Simulation summary

zinc-blende copper(I) bromide by DFT-HSE06 => density ρ 5.053 g cm⁻³, average nearest-neighbor distance ⟨d_NN⟩ 2.483 Å, lattice constant a 5.734 Å, mean distance d_avg of the 4 nearest atoms from the Br site 2.483 Å [measured: density = 5.132 g/cm³ (γ, 289 K, pycnometry), a = 5.68 Å (cubic)]
MnFe2Co (space group R-3m, No. 166) by DFT-r2SCAN => density ρ 7.588 g cm⁻³, average nearest-neighbor distance ⟨d_NN⟩ 2.526 Å, lattice constant a 2.624 Å, c-axis lattice parameter 24.83 Å, mean distance d_avg of the 12 nearest atoms from the Co site 2.559 Å
GaAl3As3Sb (space group Cm, No. 8), -0.5% biaxial strain in the (100) plane by r2SCAN+rVV10 => theoretical E_g (direct) 1.306 eV
Zr2InMg (space group P4/mmm, No. 123) by PET-OMAD-S (machine-learned potential) (remark: without LO-TO splitting) => top zone-centre optical mode 279 1/cm